{"compound": "CaCrF5", "space_group": "C2/c", "method": "a study of an altermagnet's splitting in HSE06 (with r²SCAN+U's k-mesh correction)", "mean altermagnetic splitting in HSE06 [eV]": 0.015}
{"compound": "CsKPt3Se4", "space_group": "Fmm2", "system": "temperature: 300", "method": "PET-OMAD, anharmonic (SCPH), on a structure that the potential relaxed and DFT didn't", "lowest static frequency in the superlattice at 300 K by SCPH in a learned potential [cm⁻¹]": 10, "static frequency of the softest mode that doubles the cell at 300 K by SCPH in a learned potential [cm⁻¹]": 10, "static frequency of the lowest optical mode at Γ, if it's polar, at 300 K by SCPH in a learned potential [cm⁻¹]": 46, "anharmonicity σ at 300 K by SCPH in a learned potential": 0.23, "vibrational free energy at 300 K by SCPH in a learned potential [meV per atom]": -54.5, "temperature from which it is stable by SCPH in a learned potential [K]": 0.0}
{"compound": "CsAuO2", "space_group": "Pnma", "method": "PBE", "volume [Å³ per atom]": 26.5}
{"compound": "Mn2FeH5", "space_group": "I4mm", "method": "r2SCAN", "density [g/cm³]": 4.75, "cohesive energy [eV/atom]": 2.87}
{"compound": "BaLaCuGaO5", "space_group": "Cc", "method": "r2SCAN", "magnetic moment [μB per atom]": 0.00}
{"compound": "NaCo2GaSe4", "space_group": "I-42m", "method": "r2SCAN", "formation energy [eV per atom]": -0.61}
{"compound": "CeMo2Si2C", "space_group": "P4/mmm", "method": "r2SCAN", "volume [Å³ per atom]": 15.9}
{"compound": "Li2ZnB2O5", "space_group": "P21", "method": "HSE06", "formation energy [eV per atom]": -2.27}
{"compound": "K4CO5", "space_group": "P-1", "method": "the learned potential PET-MAD, at its own relaxed structure and not DFT's", "volume, as a learned potential alone relaxes it [Å³ per atom]": 16.92, "formation energy, as a learned potential alone relaxes it [eV per atom]": -1.594, "energy above rivals, as a learned potential alone relaxes it [meV per atom]": 38}
{"compound": "Lu2PdAl", "space_group": "Fm-3m", "method": "r2SCAN", "magnetic moment [μB per atom]": 0.00}
{"compound": "KScPt2", "space_group": "R-3m", "method": "r2SCAN", "volume [Å³ per atom]": 26.1}
{"compound": "paraelectric hexagonal yttrium manganate", "method": "r²SCAN+U", "density [g/cm³]": 5.10, "experiment": "YMnO3 (hexagonal, P63cm): density 5.14 g/cm³ (single crystal)"}
{"compound": "Li9Ge2", "space_group": "C2/m", "method": "r2SCAN", "computed band gap [eV]": 0.00}
{"compound": "Ca2P2S6", "space_group": "P21/c", "method": "r2SCAN", "shear modulus [GPa]": 20, "Young's modulus [GPa]": 51}
{"compound": "LiCuSe", "space_group": "P4/nmm", "method": "r2SCAN", "formation energy [eV per atom]": -0.76}
{"compound": "ordered MgTe0.5S0.5", "space_group": "Pna21", "method": "PBE", "density [g/cm³]": 3.07, "energy above competing phases [meV/atom]": 24, "cohesive energy [eV/atom]": 3.26}